Calculated properties

Crystal; Symmetry; Case; Theory; Remark; Result; expt.
InAl3C3; P-6m2; -; r2SCAN; -; "cell length a 3.405 Å; cell length c 9.460 Å"; -
ZrN; I4/mmm; -; PBE; -; "cell length a 3.249 Å; cell length c 4.598 Å; crystal density 7.199 g/cm3; mean NN distance 2.298 Å; average distance from Zr to its 6 nearest neighbors 2.298 Å"; ZrN (fcc, Fm-3m): density = 7.32 g/cm³
MnFe3Pt2Ni2; Pmmm; substitutional Pd impurity at the Pt site, 1/8 substitution; PBEsol; -; "cell length a 3.556 Å; b-axis lattice constant 3.714 Å; cell length c 7.480 Å; average of the 12 shortest interatomic distances from the doping site 2.596 Å; lattice volume change on a per-atom basis -0.100 %"; -
WMoO6; P4mm; substitutional Nb impurity at the Mo site, 1/4 substitution; PBE; -; "cell length a 5.361 Å; cell length c 4.059 Å; average of the 5 shortest interatomic distances from the doping site 1.937 Å; lattice volume change on a per-atom basis 0.934 %"; -
TaMo2CrN4; P3m1; -; PBEsol; doubtful; "cell length a 2.836 Å; cell length c 11.00 Å"; -
Mg7ZnO8; P2/m; substitutional P impurity at the O site (site 4 of 4), 1/16 substitution; r2SCAN; -; "cell length a 5.239 Å; b-axis lattice constant 3.034 Å; cell length c 10.16 Å; average of the 6 shortest interatomic distances from the doping site 2.321 Å; lattice volume change on a per-atom basis 6.877 %"; -
GeSi7; P-43m; -; PBEsol; -; cell length a 5.469 Å; -
chalcopyrite CuInS2; I-42d; Cd substituting for In, 1 in 8; PBE; -; "cell length a 5.563 Å; cell length c 11.28 Å; average of the 4 shortest interatomic distances from the doping site 2.551 Å; lattice volume change on a per-atom basis -0.165 %"; -
HfTaNbC3; Imm2; -; PBEsol; -; "cell length a 3.176 Å; b-axis lattice constant 4.495 Å; cell length c 9.531 Å; crystal density 11.92 g/cm3; mean NN distance 2.234 Å; separation of the closest pair of atoms 2.225 Å"; -
In5P4Sb; I-4; -; PBEsol; -; "cell length a 9.472 Å; cell length c 6.001 Å"; -
Cu; -; -; PBEsol; -; "cell length a 3.564 Å; crystal density 9.321 g/cm3; mean NN distance 2.520 Å; average distance from Cu to its 12 nearest neighbors 2.520 Å"; a = 3.615 Å (fcc), density = 8960 kg/m³, or 8.96 g/cm³ (at STP)
InGa2AlSb4; Pmm2; -; PBEsol; -; "cell length a 4.399 Å; b-axis lattice constant 8.798 Å; cell length c 6.242 Å"; -